DFT results

amorphous SiO₂ slab bearing 4.1 OH per square nanometer of surface, band of the bend of OH bonded to Hf and Si (mixed with the Si-O stretch of O bonded to Hf and Si; the higher in wavenumber of 2 such; one mode per cell) at the reacting site after the step (O)2HfCl2* + H2O → (O)2HfCl(OH)* + HCl (earlier: HfCl4 binds at O-H and loses Cl as HCl, then the grafted group loses Cl as HCl to another O-H), 1.5 nm² cell
functional: r2SCAN+rVV10
remark: not checked against measurements; one small patch, and a learned potential made the glass; the product may have lower forms
infrared intensity (per cell, field normal to the surface): 5.2 km/mol

IrAl₃ (space group P6₃/mmc), (0001) facet, Na3As-type structure, 15.5 Å slab, with a stepped cut in a cell of 8.53 × 8.53 Å at 60°, on one of the slab's two faces, for the outermost Al atom
functional: DFT-r2SCAN
remark: r2SCAN probably overstates the clean faces' magnetism; may depend on the slab's thickness
Bader charge (the lower of its 2 distinct values): 0.71 e
Bader charge (the higher of its 2 distinct values): 1.36 e
shortest Al-Al distance (the lower of its 2 distinct values): 2.502 Å
shortest Al-Al distance (the higher of its 2 distinct values): 2.656 Å

amorphous In₂O₃ (a-In₂O₃), O atom (bonded to 4 In; 3.00 Å from the defect) at interstitial H (charge +1; as a hydroxyl; nearest metals In at 2.4 Å, In at 2.7 Å, In at 2.8 Å, In at 2.9 Å and In at 3.7 Å)
functional: LAK on r2SCAN geometries
remark: such values missed their lab check; a learned potential made the glass
quadrupole coupling C_Q of ¹⁷O: 2.19 MHz

hexagonal lanthanum sesquioxide (space group P3̄m1), H in an interstitial position complexed with a Zr-on-La substitution, charge 0, on the O site with 4 La at 2.37 to 2.45 Å
functional: DFT-r2SCAN
remark: such values missed their lab check
initial-state O 1s binding-energy shift from the perfect crystal (one atom 4.4 Å from the defect's centre): 0.34 eV